Computed values

| Compound | System | Functional | Remark | Result |
|---|---|---|---|---|
| gas-phase abstraction Rh(C2H4)2(acac) + Cl → Rh(CH3C(O)CHC(CH2)O)(C2H4)2 + HCl | acac: acetylacetonate | PBE0-D3(BJ)//ωB97X-D3(BJ) | the same calculation in ωB97M-V missed its lab check on transition metals' reaction enthalpies | reaction enthalpy at 298 K -43.3 kJ/mol |
| the gas-phase protolysis MoO(OH)2Cl2 + H2O → MoO(OH)3Cl + HCl | - | r2SCAN-D4//ωB97X-D3(BJ) | the same calculation in ωB97M-V missed its lab check on transition metals' reaction enthalpies | reaction enthalpy at 298 K 18.8 kJ/mol |
| the gas-phase ligand exchange CuI + SiCl4 → CuCl + SiCl3I | - | r2SCAN-D4//ωB97X-D3(BJ) | not checked against measurements | reaction enthalpy at 298 K 62.9 kJ/mol |
| gas-phase conversion of SiF3CH3 to SiF4 via protonolysis by HF with release of CH4 | - | PW6B95-D3(BJ)//ωB97X-D3(BJ) | - | reaction enthalpy at 298 K -128.1 kJ/mol |
| insertion ScBr3(g) + GeH2(g) → Sc(GeH2Br)Br2(g) | - | PW6B95-D3(BJ)//ωB97X-D3(BJ) | the same calculation in ωB97M-V missed its lab check on transition metals' reaction enthalpies; the bond is only partly broken in the product | reaction enthalpy at 298 K -148.8 kJ/mol |
| gas-phase conversion of Ti(OH)3I to Ti(OH)4 via protonolysis by H2O with release of HI | - | ωB97M-V//ωB97X-D3(BJ) | this method missed its lab check on transition metals' reaction enthalpies | reaction enthalpy at 298 K 17.2 kJ/mol; Gibbs energy of reaction at 100 °C and 1 bar 18.6 kJ/mol; Gibbs energy of reaction at 200 °C and 1 bar 18.5 kJ/mol; Gibbs energy of reaction at 300 °C and 1 bar 18.4 kJ/mol; Gibbs energy of reaction at 400 °C and 1 bar 18.0 kJ/mol |
| gas-phase ligand exchange Co(tmeda)Cl2 + Al(CH3)3 → Co(tmeda)(CH3)Cl + Al(CH3)2Cl | tmeda: tetramethylethylenediamine | PW6B95-D3(BJ)//ωB97X-D3(BJ) | not checked against measurements | reaction enthalpy at 298 K 31.6 kJ/mol |
| bimolecular gas-phase exchange RhHF5 + BH3 → RhH2F4 + BH2F | - | PW6B95-D3(BJ)//ωB97X-D3(BJ) | not checked against measurements; a species has a lower, rearranged form; a species is a high-lying quartet, not what would really form | reaction enthalpy at 298 K -220.8 kJ/mol |
| the gas-phase ligand exchange Ti(CH3)2F2 + Al(CH3)3 → Ti(CH3)3F + Al(CH3)2F | - | r2SCAN-D4//ωB97X-D3(BJ) | not checked against measurements | reaction enthalpy at 298 K 24.6 kJ/mol |
| gas-phase oxidative addition of HBr to Ru(CO)3 to form RuHBr(CO)3 | - | r2SCAN-D4//ωB97X-D3(BJ) | the same calculation in ωB97M-V missed its lab check on transition metals' reaction enthalpies | reaction enthalpy at 298 K -226.2 kJ/mol |
| the gas-phase protolysis SiH2(CH3)(N(CH3)2) + H2 → SiH3N(CH3)2 + CH4 | - | PW6B95-D3(BJ)//ωB97X-D3(BJ) | - | reaction enthalpy at 298 K -13.1 kJ/mol |
| SiH3N(CH2)(CH3) + CHF3 abstraction channel of the gas-phase SiH3N(CH3)2 + CF3 reaction | - | ωB97M-V//ωB97X-D3(BJ) | - | reaction enthalpy at 298 K -63.8 kJ/mol; Gibbs energy of reaction at 100 °C and 1 bar -66.4 kJ/mol; Gibbs energy of reaction at 200 °C and 1 bar -67.2 kJ/mol; Gibbs energy of reaction at 300 °C and 1 bar -68.1 kJ/mol; Gibbs energy of reaction at 400 °C and 1 bar -69.1 kJ/mol |
| Ir(PF3)4 + CH4 abstraction channel of the gas-phase IrH(PF3)4 + CH3 reaction | - | PBE0-D3(BJ)//ωB97X-D3(BJ) | the same calculation in ωB97M-V missed its lab check on transition metals' reaction enthalpies; strong spin-orbit coupling is left out | reaction enthalpy at 298 K -91.4 kJ/mol |
| gas-phase conversion of Nb(OH)2F3 to Nb(OH)3F2 via protonolysis by H2O with release of HF | - | PW6B95-D3(BJ)//ωB97X-D3(BJ) | the same calculation in ωB97M-V missed its lab check on transition metals' reaction enthalpies | reaction enthalpy at 298 K 33.8 kJ/mol |
| gas-phase conversion of AlH(CH3)2 to Al(CH3)2Br via protonolysis by HBr with release of H2 | - | PBE0-D3(BJ)//ωB97X-D3(BJ) | - | reaction enthalpy at 298 K -159.5 kJ/mol |
| the gas-phase protolysis RhCp(CO)2 + PH3 → Rh(PH2)(CO)2 + CpH | - | CCSD(T)//ωB97X-D3(BJ) | the same calculation in ωB97M-V missed its lab check on transition metals' reaction enthalpies | reaction enthalpy at 298 K 151.9 kJ/mol |
| bimolecular gas-phase exchange MoHCl4 + SiH4 → MoH2Cl3 + SiH3Cl | - | CCSD(T)//ωB97X-D3(BJ) | not checked against measurements | reaction enthalpy at 298 K -41.5 kJ/mol |
| gas-phase ligand exchange Rh(EtCp)(chd) + AlCl3 → Rh(chd)Cl + Al(EtCp)Cl2 | chd: 1,3-cyclohexadiene | PBE0-D3(BJ)//ωB97X-D3(BJ) | not checked against measurements | reaction enthalpy at 298 K 127.4 kJ/mol |
| the gas-phase ligand exchange Rh(acac)(cod) + SiH(CH3)3 → RhH(cod) + Si(CH3)3(OC(CH3)(CHC(CH3)(O))) | acac: acetylacetonate, cod: 1,5-cyclooctadiene | ωB97M-V//ωB97X-D3(BJ) | not checked against measurements | reaction enthalpy at 298 K 125.3 kJ/mol; Gibbs energy of reaction at 100 °C and 1 bar 109.6 kJ/mol; Gibbs energy of reaction at 200 °C and 1 bar 105.7 kJ/mol; Gibbs energy of reaction at 300 °C and 1 bar 101.9 kJ/mol; Gibbs energy of reaction at 400 °C and 1 bar 98.0 kJ/mol |
| gas-phase ligand substitution of VCl4 with SiH3N(CH3)2, giving V(N(CH3)2)Cl3 and releasing SiH3Cl | - | CCSD(T)//ωB97X-D3(BJ) | not checked against measurements | reaction enthalpy at 298 K -68.9 kJ/mol |
| gas-phase conversion of Zr(NH2)2Cl2 to Zr(NH2)3Cl via protonolysis by NH3 with release of HCl | - | r2SCAN-D4//ωB97X-D3(BJ) | the same calculation in ωB97M-V missed its lab check on transition metals' reaction enthalpies | reaction enthalpy at 298 K 98.0 kJ/mol |
| reaction of ScCl3 with Si2Cl6 to form Sc(SiCl3)Cl2 and SiCl4 in the gas phase | - | ωB97M-V//ωB97X-D3(BJ) | not checked against measurements; an atom bridges the metal and another atom in the product | reaction enthalpy at 298 K 51.5 kJ/mol; Gibbs energy of reaction at 100 °C and 1 bar 48.7 kJ/mol; Gibbs energy of reaction at 200 °C and 1 bar 47.6 kJ/mol; Gibbs energy of reaction at 300 °C and 1 bar 46.4 kJ/mol; Gibbs energy of reaction at 400 °C and 1 bar 45.2 kJ/mol |
| the gas-phase abstraction Rh(EtCp)(chd) + Br → Rh(cyclo[C(CHCH3)CHCHCHCH])(chd) + HBr | chd: 1,3-cyclohexadiene | ωB97M-V//ωB97X-D3(BJ) | this method missed its lab check on transition metals' reaction enthalpies | reaction enthalpy at 298 K 15.5 kJ/mol; Gibbs energy of reaction at 100 °C and 1 bar -0.6 kJ/mol; Gibbs energy of reaction at 200 °C and 1 bar -4.9 kJ/mol; Gibbs energy of reaction at 300 °C and 1 bar -9.3 kJ/mol; Gibbs energy of reaction at 400 °C and 1 bar -13.7 kJ/mol |
| reaction of HfF4 with SiHCl3 to form Hf(SiCl3)F3 and HF in the gas phase | - | ωB97M-V//ωB97X-D3(BJ) | not checked against measurements; an atom bridges the metal and another atom in the product | reaction enthalpy at 298 K 217.2 kJ/mol; Gibbs energy of reaction at 100 °C and 1 bar 218.6 kJ/mol; Gibbs energy of reaction at 200 °C and 1 bar 220.0 kJ/mol; Gibbs energy of reaction at 300 °C and 1 bar 221.3 kJ/mol; Gibbs energy of reaction at 400 °C and 1 bar 222.6 kJ/mol |
| the gas-phase protolysis IrCl3 + (CH3)3CNH2 → Ir((CH3)3CNH)Cl2 + HCl | - | PW6B95-D3(BJ)//ωB97X-D3(BJ) | the same calculation in ωB97M-V missed its lab check on transition metals' reaction enthalpies; strong spin-orbit coupling is left out | reaction enthalpy at 298 K -48.4 kJ/mol |
| gas-phase reaction CF2C(OH)CHC(CF3)OH → CF2CCHC(CF3)O + H2O | - | CCSD(T)//PBE0-D3(BJ) | not checked against measurements | reaction enthalpy at 298 K 113.3 kJ/mol |
| gas-phase conversion of SiClF(CH3)2 to SiClF2CH3 via protonolysis by HF with release of CH4 | - | PBE0-D3(BJ)//ωB97X-D3(BJ) | - | reaction enthalpy at 298 K -135.2 kJ/mol |
| insertion BBr3(g) + GeH2(g) → BBr2GeH2Br(g) | - | r2SCAN-D4//ωB97X-D3(BJ) | - | reaction enthalpy at 298 K -183.8 kJ/mol |
| bimolecular gas-phase exchange Al(CH3)2Cl + SiCl(CH3)3 → Al(CH3)Cl2 + Si(CH3)4 | - | PW6B95-D3(BJ)//ωB97X-D3(BJ) | not checked against measurements | reaction enthalpy at 298 K -42.1 kJ/mol |
| insertion Pt(CH3)2(CO)2(g) + SiHCl(g) → Pt(SiHClCH3)(CH3)(CO)2(g) | - | CCSD(T)//ωB97X-D3(BJ) | the same calculation in ωB97M-V missed its lab check on transition metals' reaction enthalpies | reaction enthalpy at 298 K -285.1 kJ/mol |
| gas-phase conversion of Hf(CH3O)3(OH) to Hf(CH3O)2(OH)2 via protonolysis by H2O with release of CH3OH | - | PBE0-D3(BJ)//ωB97X-D3(BJ) | the same calculation in ωB97M-V missed its lab check on transition metals' reaction enthalpies | reaction enthalpy at 298 K 9.8 kJ/mol |
| the gas-phase protolysis Ti(CH3O)2F2 + CH3OH → Ti(CH3O)3F + HF | - | r2SCAN-D4//ωB97X-D3(BJ) | the same calculation in ωB97M-V missed its lab check on transition metals' reaction enthalpies | reaction enthalpy at 298 K 39.6 kJ/mol |